First-principles data

With GFN1-xTB (tight binding), we obtain for Ge3Si in P3m1 (-1.5% biaxial strain parallel to (0001)) a volume of 23.2 Å³/atom.

Calculations on Si4GeSn3 in Cmm2 with DFT-r2SCAN yield a volume of 25.5 Å³/atom.

Calculations on PtCoAl4 in I422 with EAM (force field) (remark: doubtful: it relaxed to a cell whose proportions differ from the given one's by over 8%) yield a lowest optical phonon at the zone centre (negative if imaginary) of 51.27 cm⁻¹.

Calculations on half-Heusler lithium zinc phosphide (+2% biaxial (001) strain at constant perpendicular cell length) with DFT-PBE (remark: doubtful: the result may have an error that comes from the set-up or the analysis) yield a mean electron effective mass of 0.33 m_e.

Calculations on Mg2Cd4ZnHgTe8 in Imm2 (+2% biaxial strain parallel to (001)) with DFT-PBE yield an energy relative to the unstrained cell of 3.250 meV/atom and a mean in-plane stress, positive in tension of 0.735 GPa.

With PET-OMAD-S (machine-learned potential), we obtain for MgZn5S4Te2 in P3m1 (+1.5% biaxial strain parallel to (0001)) an energy relative to the unstrained cell of 3.540 meV/atom and a mean in-plane stress, positive in tension of 1.631 GPa.

With MS2, we obtain for Sn2SiGe3 in Cm a density of states within about 0.4 eV of the Fermi level of 0.088 states/eV per atom.

Calculations on Zn2SeTe in R3m (+0.5% biaxial strain parallel to (0001)) with DFT-PBEsol yield a volume of 25.3 Å³/atom.

Calculations on face-centered cubic gold with DFT (LDA) yield a bulk modulus of 191 GPa. Experiment gives it a bulk modulus of 173.2 GPa (300 K).

With PET-OMAD-S (machine-learned potential), we obtain for PdAu7 in Cmmm (-1% uniaxial strain parallel to [100]) an energy relative to the unstrained cell of 0.415 meV/atom and a uniaxial stress, positive in tension of -0.838 GPa.

With PET-OMAD-S (machine-learned potential), we obtain for 4H-germanium in P6_3/mmc (-1.5% biaxial strain parallel to (0001)) (remark: without LO-TO splitting) a highest zone-center phonon frequency of 292 cm-1. When unstrained Ge (diamond, Fd-3m) is measured, the highest zone-centre phonon is 300.7 cm⁻¹ (single crystal, 298 K, Raman scattering).

With DFT-r2SCAN, we obtain for SrTa2V2O11 in R-3m a theoretical gap between filled and empty bands at the mesh's k-points, which can be wider than the band gap (0 if under 0.1 eV) of 2.87 eV.